[OFR2] ScRuPtSn (I-4m2): electronic DOS in a window of about ±0.2 eV centered on the Fermi energy = 0.265 states/eV per atom, average v_F = 7.430 10⁵ m/s
[vdW-DF2] indium bismuth antimonide (In4BiSb3) (P-43m): mean atomic volume = 41.1 Å³/atom
[DFT-HSE06] Sr2CAs2ClBr (Cm): calculated direct band gap = 2.000 eV
[DFT-PBEsol] SnLu4N2S (P-6m2): mean atomic volume = 17.2 Å³/atom
[WC] half-Heusler ZnLiAs, [110] axis strained uniaxially by -1%: mean atomic volume = 17.0 Å³/atom
[DFT-r2SCAN] AlBN2 (R3m), +0.75% shear strain between [1-100] and [0001]: mean NN distance = 1.652 angstrom, minimum first-shell distance around N = 1.520 angstrom, distance from nitrogen to the furthest atom in its first coordination sphere = 1.875 angstrom
[DFT-PBEsol] strontium bismuth oxide (Sr3Bi2O8) (R-3m), with the lattice vectors of Sr3V2O8 (remark: doubtful): mean electronic dielectric constant ε_∞ = 5.089, polarization-averaged long-wavelength refractive index = 2.256
[DFT-PBEsol] LaBaS2F (P4/nmm): mean atomic volume = 25.1 Å³/atom
[SCAN+rVV10] Sr2SH2 (P-3m1): average electron effective mass = 0.60 m0
[DFT-PBEsol] Sr3Se2Te (P-3m1): lowest zone-center optical phonon frequency (negative if imaginary) = 71.43 cm⁻¹, mean electronic dielectric constant ε_∞ = 5.758, average linear thermal expansion coefficient at 300 K = 14.77 ×10⁻⁶ K⁻¹, linear thermal expansion coefficient perpendicular to the c axis at 300 K = 15.10 ×10⁻⁶ K⁻¹, CTE ∥ c at 300 K = 14.09 ×10⁻⁶ K⁻¹, Grüneisen constant γ at 300 K = 1.455
[DFT-r2SCAN] trigonal BaSi2, [0001]–[1-100] shear strain: +5.4%: electrical resistivity at 300 K = 33.6 micro-ohm cm
[DFT-PBEsol] Pt3Ti3GeSi2 (Imm2) (remark: without LO-TO splitting): highest Γ-point phonon frequency = 360 cm⁻¹